Calculations on the (101̄0) facet of rhombohedral AuSn₂Sb in No. 166 (6.1 Å film) with PBEsol yield an electron work function of 4.3 eV.
Calculations on the (100) facet of orthorhombic Sc₅Sb₄Se in No. 71 (8.1 Å film) with PBEsol yield an electron work function of 4.0 eV.
With r2SCAN+SOC, we obtain for the (110) facet of cubic MgYPdAu in No. 216 (11.9 Å film) an electron work function of 3.4 eV.
With SOGGA, we obtain for the (100) facet of monoclinic Nb₄Pt in No. 12 (13.2 Å film) an electron work function of 3.6 eV.
Calculations on the (110) surface of Zr3In2Al in P4/mmm (4.4 Å film) with r2SCAN+SOC yield an electron work function of 3.8 eV.
With HISS, we obtain for the (110) facet of tetragonal Ir₃Rh₅ in No. 123 (5.7 Å film) an electron work function of 5.1 eV.
With HSE06, we obtain for a slab cut parallel to the (100) plane of Pt₃Ni (about 8 Å thick) (remark: doubtful) an electron work function of 5.2 eV.
With HSE06, we obtain for the (100) facet of tetragonal SrRuGe₃ in No. 107 (6.6 Å film) an electron work function of 3.9 eV.